Computed values

Lu2NiZnSi2 (Pmm2) / PBEsol (remark: doubtful: it relaxed to a cell whose proportions differ from the given one's by over 8%) / bulk modulus B 101 GPa
GaAs / r2SCAN / calculated smallest valence-to-conduction band gap at the same k-point 0.961 eV; vs experimental value: band gap 1.43 eV (bulk)